Computed values

Calculations on In6PAs5 (P3m1) with MACE-MPA-0 (machine-learned potential) yield a lowest optical phonon at the zone centre (negative if imaginary) of 28.05 cm⁻¹. Calculations on Ge1 Si2 (Imma, no. 74) (at 6 GPa) with DFT (PBEsol) yield a lowest optical phonon at the zone centre (negative if imaginary) of 87.32 cm⁻¹.